## bare α-Al2O3(0001), Cl atom (bonded to Al, and to Al of the surface; one of 2 alike) of intact adsorbed AlMeCl2, coverage 0.73 per nm²
r²SCAN+rVV10 results
bond distance R(Cl–Al): 2.43 Å
distance from adsorbate Cl to the bonded surface Al atom: 2.26 Å
vertical offset Δz from the highest non-H atom of the pre-adsorption surface: 2.5 Å